{"formula": "LuOF", "sg": "R-3m, #166", "case": "O vacancy (VO)", "xc": "the study of a defect in DD-RSH-CAM (with r2SCAN's lattice and size correction)", "anion vacancy donor level below the conduction band minimum (DD-RSH-CAM) [eV]": 2.74, "DD-RSH-CAM acceptor transition level of the defect relative to the valence band maximum [eV]": 7.51, "DD-RSH-CAM depth of the defect's deepest level from the nearer band edge [eV]": 2.80}
{"formula": "Hf4AsTe7", "sg": "P3m1, #156", "xc": "r²SCAN", "net magnetization [μB/atom]": 0.0}